Calculations on the Σ5 (310)[001] symmetric tilt coincidence-site-lattice boundary in CsCl-type IrAl with Zr occupying the Ir site (Ir substitutional site, 1.3 Å off the boundary plane, 1 solute/0.85 nm²) with r2SCAN (remark: not checked against measurements) yield a solute binding energy relative to a substitutional site in bulk IrAl, negative if bound of -2.17 eV.